Task: estimate the HISS result for ordered InSe0.5S0.5 (Pmn21).
Answer: electron effective mass m* 0.18 m_0

Q: What does TASK give for Ca3MgO8 (R-3)?
A: The electron effective mass m* is 2.65 m_0.

Q: What does LDA give for LaYBiSc3O9 (Cm) (remark: doubtful)?
A: The electron effective mass m* is 1.79 m_0.

Q: What does r2SCAN give for CdSnO3 (cadmium metastannate) (Pnma)?
A: The electron effective mass m* is 0.19 m_0.

Task: estimate the r2SCAN result for BeZn2CdSeTe3 (Cm).
Answer: electron effective mass m* 0.18 m_0

Q: What does rVV10 give for MgSn4ZnO6 (Cm)?
A: The electron effective mass m* is 0.59 m_0.

Task: estimate the LDA result for ZrTeHI (R3m).
Answer: electron effective mass m* 0.61 m_0

Task: estimate the LDA result for ZnInPS (R3m).
Answer: electron effective mass m* 0.08 m_0